{"formula": "F6 Li2 O3 Ta2", "sg": "P3121", "xc": "DFT-r2SCAN", "calculated minimum direct band gap with spin-orbit coupling [eV]": 4.28}
{"formula": "K2 Pd3 S4", "sg": "Fddd", "xc": "DFT-r2SCAN", "electron occupation of the 3p subshell per potassium atom": 6.0, "potassium 3p band centre (filled states only, valence band top at zero) [eV]": -14.08, "electron occupation of the 4d subshell per palladium atom": 8.9, "palladium 4d band centre (filled states only, valence band top at zero) [eV]": -2.59, "electron occupation of the 3p subshell per sulfur atom": 4.6, "sulfur 3p band centre (filled states only, valence band top at zero) [eV]": -2.98}
{"formula": "Cl6 Ti1 U1", "sg": "C2/m", "xc": "r²SCAN+U+rVV10", "Vzz(Ti) [×10²¹ V/m²]": -4.86, "quadrupole asymmetry parameter for titanium": 0.44, "Ti quadrupolar coupling magnitude [MHz]": 29.0, "max. NQR freq. (Ti) [MHz]": 6.10}
{"formula": "Al1 Ni8", "sg": "I4/mmm", "xc": "DFT-r2SCAN", "volume [Å3/atom]": 10.7}
{"formula": "As2 Co1 Nb6", "sg": "P-62m", "xc": "DFT-r2SCAN", "As quadrupolar coupling magnitude [MHz]": 10.7, "max. NQR freq. (As) [MHz]": 5.34}
{"formula": "SrBiCuS3", "sg": "P21/m", "xc": "DFT-r2SCAN", "stiffness matrix element C46 [GPa]": -0.7}
{"formula": "Al1 V5", "sg": "Cmmm", "xc": "DFT-r2SCAN", "ΔEf [eV/atom]": -0.15}
{"formula": "aluminium selenate", "sg": "R-3", "xc": "DFT-r2SCAN", "G-modulus [GPa]": 42.5, "Young's modulus E [GPa]": 103, "transverse contraction ratio": 0.22, "mass density [g/cm3]": 3.61, "K [GPa]": 60.9, "universal elastic anisotropy (AU)": 0.26, "experimental value": "density = 3.62 g/cm³ (rhombohedral, powder, X-ray density)"}
{"formula": "Ag4Cu3F10", "sg": "Immm", "xc": "r²SCAN+U", "NN Cu–F separation [Å]": 1.88, "NN Ag–F separation [Å]": 2.26}
{"formula": "Ga4 V3", "sg": "P4/nmm", "xc": "DFT-r2SCAN", "spontaneous magnetization [T]": 0.008, "DOS spin polarization at EF [%]": -14}
{"formula": "Al1 Co2 Ta1", "sg": "P4/mmm", "xc": "DFT-r2SCAN", "Co spin moment magnitude (with SOC) [μ_B]": 1.20, "net spin moment μS from a spin-orbit calculation [μB per formula unit]": 2.12}
{"formula": "Au1 C2 K1", "sg": "P4/mmm", "xc": "DFT-r2SCAN", "hole effective mass in the ab plane [m_e]": 3.9, "c-axis hole effective mass [m_e]": 0.31}